According to DFT-PBEsol, the band of the rock of CH3 bonded to Si (mixed with the antisymmetric Si-C stretch of CH3 bonded to Si; the 2nd highest in wavenumber of 3 such; 2 modes per cell) at the reacting site before the step O-SiMe3* + Sn(NMe2)4 → O-Sn(NMe2)3* + SiMe3(NMe2) (earlier: SiMe3(NMe2) binds at O-H and loses NMe2 as HNMe2) on low-cristobalite SiO2(101) (single-silanol coverage: 4.9 nm⁻²) (1.6 nm² supercell) (remark: not checked against measurements; rough, from few k-points) has a total in-plane IR intensity per cell (both components added) of 86 km/mol.